Calculations on MoSi2O7 (Cc) with r2SCAN+U yield a magnetic moment of 0.00 μB per atom. Calculations on In2Ta3C2 (P-3m1) with r2SCAN yield a magnetic moment of 0.00 μB per atom. Calculations on NaSr4YB4O12 (P2/m) with HSE06 yield a magnetic moment of 0.00 μB per atom. Calculations on CdMgYKSe2S2 (R3m) with r2SCAN yield a magnetic moment of 0.00 μB per atom. With r2SCAN, we obtain for ZnCu2SiS4 (Pc) a magnetic moment of 0.00 μB per atom. Calculations on BaCuO2 (Cmcm) with r2SCAN+U yield a magnetic moment of 0.00 μB per atom. Calculations on SnCdCu2Se2S2 (C2) with HSE06 yield a magnetic moment of 0.00 μB per atom. Calculations on TiLa2O5 (C2/c) with HSE06 yield a magnetic moment of 0.00 μB per atom. With r2SCAN, we obtain for Al2HgLi2S5 (Cm) a magnetic moment of 0.00 μB per atom. Calculations on BiZnO3 (R3) with HSE06 yield a magnetic moment of 0.00 μB per atom. Calculations on CaTa2Ru3 (P4/mmm) with r2SCAN yield a magnetic moment of 0.00 μB per atom. With HSE06, we obtain for HfCaN2 (R-3m) a magnetic moment of 0.00 μB per atom. With HSE06, we obtain for SnNiCu2 (F-43m) a magnetic moment of 0.00 μB per atom. Calculations on Zr12Au4C9Bi6 (P-3) with r2SCAN yield a magnetic moment of 0.00 μB per atom. With r2SCAN, we obtain for Bi2Sr6Se3 (C2/m) a magnetic moment of 0.00 μB per atom. With r2SCAN, we obtain for ordered RhIn0.5Al0.5 (P4/mmm) a magnetic moment of 0.00 μB per atom. Calculations on HfCuNaSe3 (Pnma) with r2SCAN yield a magnetic moment of 0.00 μB per atom. Calculations on FeAlP2O8 (C2) with r2SCAN+U yield a magnetic moment of 0.00 μB per atom. Calculations on GaInZnO4 (P2/m) with HSE06 yield a magnetic moment of 0.00 μB per atom. With HSE06+D3, we obtain for orthorhombic SnCsBr3 (Pnma) a magnetic moment of 0.00 μB per atom. With r2SCAN, we obtain for NbMnMg4N6 (C2) a magnetic moment of 0.18 μB per atom. With r2SCAN+rVV10, we obtain for AuRa2I3 (P21/m) a magnetic moment of 0.00 μB per atom. With r2SCAN+rVV10, we obtain for LiTlO2 (P-3m1) a magnetic moment of 0.00 μB per atom. Calculations on Mn4O7 (R-3) with r2SCAN+U yield a magnetic moment of 0.00 μB per atom.